Calculated properties

r2SCAN meta-GGA gives a neutral Na interstitial in NaAlP2S6 [Fdd2] (40-atom cell) (remark: doubtful) a M_tot per cell of 0.500 Bohr magnetons and a highest spin moment of any atom of 0.045 Bohr magnetons.
BEEF-vdW predicts that a Cd-for-Cu substitution (CdCu) in 2H-CuAlO₂ (on 1 of 8 sublattice sites) has a M_tot per cell of 0.938 Bohr magnetons and a highest spin moment of any atom of 0.173 Bohr magnetons.
r2SCAN+D3(BJ)-ATM predicts that a Ga-for-Zn substitution (GaZn) in La₆Ru₂Zn [C2/m] (on 1 of 4 sublattice sites) (remark: doubtful: it includes the strain energy of another functional's geometry) has a ΔE_sub of -0.64 eV.
HSE06 hybrid DFT gives the (010) surface of TaNiGe [Pnma] (5.6 Å film) a work function of 4.81 eV.
HLE17 gives a Ta-for-Zn substitution (TaZn) in hexagonal ZnTe [P6₃mc] (on 1 of 18 sublattice sites) a M_tot per cell of 2.994 Bohr magnetons and a highest spin moment of any atom of 2.006 Bohr magnetons.
HSE06 hybrid DFT gives Cs₂AuCuSe₂ [C2/m] a formation enthalpy of -0.88 eV per atom.
DFT-LDA predicts that the (10-10) surface of Y3RhGa3Sn2 [P-62m] (18.6 Å film) (remark: doubtful: it includes the strain energy of another functional's geometry) has an E_surf of 1.12 J/m2.
PBEsol+SOC gives a thin (0001)-oriented layer of Ba (thickness ~14 Å, Eu replacing the outermost Ba atoms) (remark: doubtful) an electronic density of states near the Fermi level (within about 0.2 eV) of 1.809 states/eV per atom.
r2SCAN+rVV10 predicts that NiNb₂S₆ [C2/m] has a unit-cell parameter a of 11.91 angstrom, a lattice parameter b of 3.281 angstrom and a unit cell dimension c of 9.876 angstrom.
r2SCAN meta-GGA gives CoPtCu(100) [I4mm] (10.6 Å thick) a net spin moment of 0.76 Bohr magnetons per atom.
DFT-LDA predicts that a neutral S vacancy (VS) (site 4 of 6) in NbW₃S₆Te₂ [Cm] (24-atom cell, μ_i = μ_i(pure element)) (remark: doubtful: it includes the strain energy of another functional's geometry) has a defect formation energy of 4.11 eV.
r2SCAN meta-GGA predicts that Zr₅SeO₇ [R3m] has a formation enthalpy of -2.95 eV per atom.
HSE06 hybrid DFT gives MgCuZn₂Se₄(100) [I-42m] (11.2 Å thick) a calculated band gap E_g of 2.13 eV.
DFT (PBEsol) gives neutral antisite Ti on the Cu sublattice (TiCu) in CuTiO₃ [P-1] (30-atom cell, μ_i = μ_i(pure element)) (remark: doubtful) a defect formation energy of -6.55 eV.
r2SCAN+rVV10 gives Pd₂AsSe [P2₁/c] an electronic density of states near the Fermi level (within about 0.4 eV) of 0.457 states/eV per atom.
BEEF-vdW gives a (10-10) film of CaAg2In (about 8 Å thick (on the ordered crystal's own axes), with Cd for the outermost Ag) a work function of 3.56 eV.